Calculations on Y2Bi (I4/mmm) with r²SCAN+rVV10 yield an average Y Bader charge of 1.07 e and an average Bi Bader charge of -2.13 e.

Calculations on ScRbSiO₄ (P2₁/m) with r2SCAN meta-GGA yield an average Rb Bader charge of 0.88 e, an average Sc Bader charge of 2.11 e, an average Si Bader charge of 3.29 e and an average O Bader charge of -1.57 e.